2H-CuScO2 (P63/mmc) by r²SCAN => number of 3d electrons per copper atom in filled states 9.6, band center ε_3d − E_VBM of occupied Cu states -1.24 eV, number of 3d electrons per scandium atom in filled states 1.2, band center ε_3d − E_VBM of occupied Sc states -4.32 eV, number of 2p electrons per oxygen atom in filled states 5.1, band center ε_2p − E_VBM of occupied O states -4.20 eV